Compound	Symmetry	System	Functional	Remark	Classical capture barrier from the configuration-coordinate curves (hole capture at charge -3) [eV]	Marcus capture barrier (hole capture at charge -3) [eV]
monoclinic HfO2	P21/c	vacancy of Hf, net spin 0 μB at charge -2 and 1 μB at charge -3, in a metastable form at charge -2	DD-r2SCAN	one charge is never the lowest (negative U); a lower electronic state was found; one vibration describes it poorly; the host also self-traps holes; such barriers missed their lab check, and real ones can be far lower	0.10	0.18